Si(100)-(2×1):H with one H on each dimer atom, etch step (*Ge)(*Si)(*SiH)SiH + HCl(g) → (*Ge)(*SiH)SiHCl + *SiH (HCl breaking the Si-Si back bond; Ge in place of one of the site's Si neighbours), lateral cell area of 1.18 nm²
functional: transition-state theory on ωB97M-V//r2SCAN+rVV10
remark: r2SCAN+rVV10 missed its lab check on barriers; a higher saddle may lie on the way; other bonds change too
log10 of the rate of crossing the barrier in s⁻¹ (from the gas at 1 Torr, per free site, 25 °C): -23.6
log10 of the rate of crossing the barrier in s⁻¹ (from the gas at 1 Torr, per free site, 250 °C): -12.1
log10 of the rate of crossing the barrier in s⁻¹ (from the gas at 1 Torr, per free site, 600 °C): -5.8
log10 of the rate constant of crossing the barrier in s⁻¹ (from the adsorbed state, 25 °C): -17.3
log10 of the rate constant of crossing the barrier in s⁻¹ (from the adsorbed state, 250 °C): -4.7

H-terminated Si(001)-(2×1) except at the reaction site, reaction SiHCl3(g) → SiHCl2* + Cl* (dissociative adsorption; SiHCl2 goes to the Ge atom and Cl to the Si atom) at neighbouring atoms of two dimers in one row (bare Si and bare Ge), 2.36 nm² slab cell
functional: transition-state theory on RPBE//r2SCAN+rVV10
remark: r2SCAN+rVV10 missed its lab check on barriers
log10 of the rate of crossing the barrier in s⁻¹ (from the gas at 1 Torr, per free site, 400 °C): -2.6
log10 of the rate of crossing the barrier in s⁻¹ (from the gas at 1 Torr, per free site, 600 °C): -1.6
log10 of the rate of crossing the barrier in s⁻¹ (from the gas at 1 Torr, per free site, 800 °C): -1.0
log10 of the rate of crossing the barrier in s⁻¹ (from the gas at 1 Torr, per free site, 1000 °C): -0.5

amorphous SiO2 with a surface OH density of 4.1 nm⁻², etch step (*O)2SiF2 + CH3F(g) → (*O)SiF3 + *OCH3 (CH3F breaking the Si-O back bond; once the site has reacted with 1 HF), cleavage of the 1.61 Å bond of the Si initially coordinated by F at 1.57 and 1.58 Å and O at 1.60 and 1.61 Å, cell area 1.45 nm²
functional: transition-state theory on HSE06-D3(BJ)//r2SCAN+rVV10
remark: r2SCAN+rVV10 missed its lab check on barriers; one patch of a glass that a learned potential made; one site of one small amorphous model; the surface is metastable, as it has a lower form
log10 of the rate of crossing the barrier in s⁻¹ (from the gas at 1 Torr, per free site, 25 °C): -35.7
log10 of the rate of crossing the barrier in s⁻¹ (from the gas at 1 Torr, per free site, 250 °C): -19.7
log10 of the rate of crossing the barrier in s⁻¹ (from the gas at 1 Torr, per free site, 600 °C): -10.9
log10 of the rate constant of crossing the barrier in s⁻¹ (from the adsorbed state, 25 °C): -31.0
log10 of the rate constant of crossing the barrier in s⁻¹ (from the adsorbed state, 250 °C): -12.8
log10 of the rate constant of crossing the barrier in s⁻¹ (from the adsorbed state, 600 °C): -3.1

H-terminated Ge(111), reaction BCl3(g) + H* → BCl2* + HCl(g) (exchange with a surface group; the two bonds swap partners) at a surface Ge atom, 1.25 nm² slab cell
functional: transition-state theory on rev-vdW-DF2//r2SCAN+rVV10
remark: not checked against measurements
log10 of the rate of crossing the barrier in s⁻¹ (from the gas at 1 Torr, per free site, 300 °C): -7.5
log10 of the rate of crossing the barrier in s⁻¹ (from the gas at 1 Torr, per free site, 400 °C): -6.1
log10 of the rate of crossing the barrier in s⁻¹ (from the gas at 1 Torr, per free site, 500 °C): -4.9
log10 of the rate constant of crossing the barrier in s⁻¹ (from the adsorbed state, 300 °C): 1.8
log10 of the rate constant of crossing the barrier in s⁻¹ (from the adsorbed state, 400 °C): 3.4
log10 of the rate constant of crossing the barrier in s⁻¹ (from the adsorbed state, 500 °C): 4.7

β-Si3N4(0001) (NH2: 6.0 nm⁻², NH: 6.0 nm⁻²), etch step (*N)2(*NH)Si(OH) + HCOOH(g) → (*N)(*NH)Si(OCHO)(OH) + *NH (HCOOH breaking the Si-N back bond (to *N)), periodic slab with a lateral area of 1.50 nm²
functional: transition-state theory on RPBE//r2SCAN+rVV10
remark: r2SCAN+rVV10 missed its lab check on barriers; a higher saddle may lie on the way
log10 of the rate of crossing the barrier in s⁻¹ (from the gas at 1 Torr, per free site, 25 °C): -33.0
log10 of the rate of crossing the barrier in s⁻¹ (from the gas at 1 Torr, per free site, 250 °C): -18.5
log10 of the rate of crossing the barrier in s⁻¹ (from the gas at 1 Torr, per free site, 600 °C): -10.6
log10 of the rate constant of crossing the barrier in s⁻¹ (from the adsorbed state, 25 °C): -23.2